Computed values

According to r2SCAN+rVV10, trigonal CsSc₆S₉ (P-31m) (nonmagnetic calculation) has a theoretical density of 2.82 g cm⁻³, a cohesive energy E_c of 5.51 eV atom⁻¹ and a total DOS at the Fermi energy of 0.284 per eV per atom.